Calculated properties

At the HSE06 hybrid DFT level, a Si atom (bonded to 3 O at 1.58 to 1.74 Å and 1 N at 1.69 Å; 1.8 Å from the defect's centre; 1.6 Å into the amorphous Si4O5N2 from the interface) at an N vacancy (charge +1; 3.0 Å into the amorphous Si4O5N2 from the interface) in a stack of Si₄O₅N₂/Si(001) (remark: one small model of the interface; atoms move off their sites) shows an IAO partial charge on Si in the ground state of 1.71 e.

At the PBE0-D3(BJ)//ωB97X-D3(BJ) level, gaseous Zn(NMe2)⁺ (triplet, cation of: (dimethylamido)zinc) (remark: the singlet is spin-contaminated, so the true gap is probably about twice this) shows an electronic energy of the singlet state with respect to the triplet state of 0.12 eV.

According to ωB97M-V//ωB97X-D3(BJ), the gas-phase dissociation Sn(acac)2⁺ → Sn(acac) + acac⁺ (rearranged) (acac: acetylacetonato) (remark: not checked against measurements) has a dissociation energy (T = 0 K) of 4.38 eV.

According to ωB97X-D3(BJ), gaseous CBr2⁺ (doublet, cation of: dibromomethylene) has a distance from central C to ligand Br of 1.738 Å and a θ(Br–C–Br) of 137 deg.

According to RPBE, a single Cu adatom at a B step (with a triangular microfacet), with Zn in every second site of its edge, of Cu(111) (remark: the same calculation in r2SCAN+rVV10 missed its lab check on metal adatoms; the added element's arrangement is assumed) has an E_ads at the step foot (vs. free atom, negative = bound) of -2.811 eV.

According to optB88-vdW//rev-vdW-DF2, Ni(PF₃)₂(a) → Ni(PF₃)(a) + PF₃(a), NiAl(110), Al/Ni termination (remark: this method puts whole depositions too far uphill) has a reaction energy with each species adsorbed separately of 0.37 eV.

According to transition-state theory on optB88-vdW//r2SCAN+rVV10, HfCl4 adsorbed on a full inhibitor layer of bis(dimethylamino)dimethylsilane (bound by SiMe2(NMe2)2 + H* → SiC4H12N* + C2H7N; 2.0 per nm²) on amorphous TiO2 with 4.1 OH per nm² (1.46 nm² cell, gas at 10 Pa) (remark: not checked against measurements; one patch of a glass that a learned potential made; with estimated vibrations) has a log10 of the fractional coverage of physisorbed or chemisorbed intact molecules in equilibrium with the gas at 250 °C, not counting reactions of -2.0.

According to transition-state theory on optB88-vdW//r2SCAN+rVV10, Mo(CO)6 adsorbed on a full inhibitor layer of butanoic acid (bound by nPrCOOH → C4H7O* + O* + ½ H2; 3.9 per nm²) on bare Mo(110) surface (cell footprint 1.54 nm², gas pressure set to 10 Pa) (remark: not checked against measurements; with estimated vibrations) has a log10 of the fractional coverage of physisorbed or chemisorbed intact molecules in equilibrium with the gas at 250 °C, not counting reactions of -7.4.

According to PBEsol ΔSCF on r2SCAN+rVV10 geometries, an O atom (bonded to N, and to Ru of the surface) of intact adsorbed N2O on pristine Ru(0001) (at a coverage of 0.99/nm²) (remark: not checked against measurements; at best metastable, as a reacted form is lower) has an O 1s binding energy plus the adsorbate-free surface's work function minus the 1s binding energy of O bonded to N in gaseous N₂O of -6.26 eV.

According to r2SCAN meta-GGA, oxygen interstitial defect in amorphous In-Ga-Zn oxide of metal composition In:Ga:Zn = 1:3:6 (at a site where it rests at charge 0 as a peroxide ion, with O bonded to Ga at 2.25 Å, In at 2.27 Å, and O bonded to Ga at 1.92 Å, Zn at 2.03 Å, Zn at 2.27 Å) (remark: a learned potential made the glass; not checked against measurements, and a related check on crystals missed; one site in one model) has a (0/2-) transition level above the valence band of 0.76 eV.

According to HISS, an N vacancy near the interface of SiO2 on Si3N4 (2.4 Å into the amorphous Si3N4 from interface 2, at a site bonded to 3 Si) (remark: one site in one model; the same calculation in HSE06 missed its lab check) has a Fermi level above the amorphous Si₃N₄ VBM at which charge states +1 and 0 have equal formation energy of 2.94 eV and a Fermi level above the amorphous Si₃N₄ VBM at which charge states 0 and -1 have equal formation energy of 3.28 eV.

According to PBEsol on rescaled r2SCAN geometries, a free-standing 0.8 nm thick (0001) film of MoP [P-6m2] (5 atomic layers, both faces Mo-terminated, with 5.5 O atoms/nm² adsorbed in an ordered layer on the top face, 300 K, current along [1-100]) (remark: not checked against measurements) has a conductance per unit width in the ballistic limit of 6.79 G₀/nm, a G_ballistic/A of 0.667 ×10¹⁵ S/m², a ballistic conductance per unit area normalised by its bulk value of 1.08 and an electrical conductivity normalized to the bulk value for the same constant relaxation time of 0.489.

At the HSE06 on r2SCAN geometries level, V_Si in the C core of the 90° basal-plane Shockley partial dislocation in carborundum [P6₃mc] (4H polytype, Burgers vector 1/3⟨1-100⟩, line along ⟨11-20⟩, glide plane (0001), core structure: glide set, with the double-period reconstruction, one defect per 12.3 Å of line) (remark: the same calculation in r2SCAN missed its lab check in Si; a neighbour fills the vacancy at the core or in the bulk) shows a defect–dislocation interaction energy, attraction counted as positive, Fermi energy 0.49 eV above the valence band edge of 2.37 eV and a defect–dislocation interaction energy, attraction counted as positive, Fermi energy 2.91 eV above the valence band edge of 2.75 eV.

At the HSE06 hybrid DFT level, a near-interface Si vacancy in SiO₂/Si₀.₇₅Ge₀.₂₅(001) with the Si₀.₇₅Ge₀.₂₅ strained to match Si (2.0 Å from the interface 2 plane, in Si₀.₇₅Ge₀.₂₅, coordinated to 4 Si) (remark: one site in one model; the defect moves or rebonds away from this site) shows a total spin magnetisation in charge state -1 of 1 μB, a minimum Si–Si distance across the vacancy (q = -1) of 2.39 Å and a largest Hirshfeld-projected spin on any one atom, an Si atom, charge state -1 of 0.49 μB.

At the r2SCAN + Boltzmann transport with electron-phonon scattering level, hexagonal vanadium disilicide (remark: this method missed its lab check) shows a ρa(295 K), phonon-limited of 69.7 μΩ·cm, a ρph along the c axis at 295 K of 33.3 μΩ·cm, a phonon-limited electrical resistivity at 295 K from the direction-averaged conductivity of 51.1 μΩ·cm and a carrier mean free path of the electrons at 295 K, as the ρλ product over the electron-phonon resistivity of 3.38 nm.

At the r2SCAN on HSE06 geometries level, the Fe_Ga-Hᵢ associate in wurtzite gallium mononitride [P6₃mc] (charge 0, spin 2, about Cs symmetry, nucleus: H with 1 N at 1.02 Å and 1 Fe at 1.87 Å, part of the defect, 1.87 Å from the atom with the most spin) shows a ¹H Fermi contact coupling of -0.21 MHz, an axial component b of the ¹H hyperfine tensor (with A∥ = a + 2b) of 9.16 MHz and an integrated spin magnetization in the atom's Voronoi volume of 0.008 electrons.

At the B2GP-PLYP-D3(BJ)//ωB97X-D3(BJ) level, the gas-phase DEA reaction NiCl(OH) + e⁻ → Ni(OH) + Cl⁻ (remark: not checked against measurements; spin-contaminated; an electronic state is unsure) shows a thermodynamic threshold energy at 0 K of 1.01 eV.

According to scalar-relativistic r2SCAN, an isolated neutral Ne–Ta atom pair (lowest electronic state found, unrestricted calculation) has a net number of unpaired spins at a separation of 0.6 Å of 1, a net number of unpaired spins at a separation of 0.7 Å of 1, a net number of unpaired spins at a separation of 0.8 Å of 1, a net number of unpaired spins at a separation of 0.9 Å of 1, a net number of unpaired spins at a separation of 1 Å of 1 and a net number of unpaired spins at a separation of 1.1 Å of 1.

According to ωB97X-D3(BJ), gaseous Ir(CH2CHCH2)(CO)2 has a permanent electric dipole moment (μ) of 2.63 D.

At the detailed balance with unit sticking on optB88-vdW//rev-vdW-DF2 level, Si₂Cl₆ adspecies on the Si termination of tetragonal MoSi₂(112) (remark: the same calculation in rev-vdW-DF2 missed its lab check on binding energies) shows a log10 of the desorption rate constant in s⁻¹ at 200 °C of 9.8, a log10 of the desorption rate constant in s⁻¹ at 300 °C of 11.0 and a log10 of the desorption rate constant in s⁻¹ at 400 °C of 11.8.

According to LAK on r2SCAN geometries, an O atom (bonded to 2 In and 2 Zn at 1.98 to 2.17 Å) in amorphous In-Ga-Zn-O (In:Ga:Zn = 3:1:2) (pristine, quenched model 2) (remark: such values missed their lab check; a learned potential made the glass; the sign means little, as η is near 1) has a ¹⁷O C_Q of 2.99 MHz.

At the scalar-relativistic LDA level, an isolated neutral B–Si atom pair (state: lowest found, energy reference: free atoms) (remark: not checked against measurements) shows a pair potential V(r) at r = 0.3 Å of 790.4 eV, a pair potential V(r) at r = 0.35 Å of 558.1 eV, a pair potential V(r) at r = 0.4 Å of 400.1 eV, a pair potential V(r) at r = 0.45 Å of 291.2 eV, a pair potential V(r) at r = 0.5 Å of 215.3 eV and a pair potential V(r) at r = 0.6 Å of 123.9 eV.

According to r2SCAN+rVV10, a shorted MIM capacitor with a wurtzite AlN(0001) dielectric and Ag(110) electrodes (film thickness 8 cation planes, face-centered cubic silver strained in-plane to match the film, atomically sharp interfaces, single-domain state) (remark: not checked against measurements) has a lower principal value of the electrode's lattice-mismatch strain when fitted to the film (positive if stretched) of -7.0 % and a max. principal electrode strain for lattice matching to the film (tensile > 0) of -5.1 %.

According to harmonic transition-state theory on optB88-vdW//rev-vdW-DF2, the reaction SiBrCl2* → SiBrCl* + Cl* on Si-terminated TiSi(210) (axes b < c < a) (remark: the same calculation in rev-vdW-DF2 missed its lab check on barriers) has a log10 k_fwd (s⁻¹) at 200 °C of 11.6, a log10 k_fwd (s⁻¹) at 300 °C of 11.8, a log10 k_fwd (s⁻¹) at 400 °C of 11.9 and a log10 of the reverse reaction rate per site in s⁻¹ at unit coverages and 300 °C of 9.9.